{"compound": "4H-carborundum", "space_group": "P63mc", "system": "Ti_Si, polytype 4H, quasicubic silicon lattice site, 1×10^20 charge-neutral defects per cm³", "method": "r2SCAN + T-matrix and Boltzmann transport", "remark": "this method missed its lab check", "mean phonon-defect scattering rate from the force-constant change alone (2 THz) [ns⁻¹]": 0.16, "mean phonon-defect scattering rate from the force-constant change alone (3 THz) [ns⁻¹]": 0.81, "mean phonon-defect scattering rate from the force-constant change alone (4 THz) [ns⁻¹]": 2.7, "mean phonon-defect scattering rate from the force-constant change alone (6 THz) [ns⁻¹]": 23, "mean phonon-defect scattering rate from the force-constant change alone (8 THz) [ns⁻¹]": 97, "mean phonon-defect scattering rate from the force-constant change alone (12 THz) [ns⁻¹]": 30}